Computed values

Al4NP2As (No. 25) by GFN1-xTB (tight binding) → lowest q = 0 optical phonon frequency ν_opt (minus sign if imaginary) 74.63 cm^-1